Calculated properties

Q: What does PET-OMat-S (machine-learned potential) give for SnSi3Ge2C2 in #6?
A: The formation energy from the elements is 0.52 eV per atom.

Task: estimate the optPBE-vdW result for Ge substituting for C in rock-salt TaC in Fm-3m (1 in 27).
Answer: N(E) within ~0.4 eV of E_F 0.330 states/eV per atom

Task: estimate the SCAN+rVV10 result for the (100) surface plane of Sn2ZrHfS8 in #119 (4.2 Å film).
Answer: electron affinity 4.32 eV

Q: What does SevenNet-0 (machine-learned potential) give for Ti6Ru4CuRh in I4/mmm?
A: The V/N is 14.7 A^3/atom.

Task: estimate the GW (G0W0@r2SCAN) result for a Pt_Ge center (site 2 of 3) in wollastonite-type calcium metagermanate (1 in 6).
Answer: theoretical energy of the lowest unoccupied state relative to the highest occupied state 2.537 eV

Task: estimate the LDA result for a neutral O_i center in Ba3SbO6 in #148 (30-atom cell, from the pure elements) (remark: doubtful: it includes the strain energy of another functional's geometry).
Answer: E_f -0.76 eV

Q: What does HSEsol give for the (010) surface plane of Ga3NP2 in #44 (10.9 Å film)?
A: The electron affinity is 4.59 eV.

Q: What does r2SCAN give for a neutral Co-on-Ni antisite (14-fold site) in Co5Ni2Ge4 in P3m1 (33-atom cell)?
A: The N(E) within ~0.4 eV of E_F is 0.647 states/eV per atom, the spin polarization near E_F is -36.16 %, the net spin magnetization integrated over the cell is 19.75 μB and the largest on-site spin moment is 1.992 μB.

Task: estimate the PBEsol+DMFT result for CrZrTaC3 in Imm2.
Answer: largest local d moment surviving at long times in the paramagnet 1.831 μB and maximum equal-time d-shell moment 2.511 μB

Q: What does r2SCAN give for GaAl5S6 in #8?
A: The average electron effective mass is 0.87 m0.

Q: What does r2SCAN-L give for Ti3TaNb3C7 in R3m?
A: The N(E) within ~0.4 eV of E_F is 0.310 states/eV per atom.

Task: estimate the r2SCAN result for the (10-11) surface plane of Cu6Pt in #166 (6.9 Å film).
Answer: workfunction 4.39 eV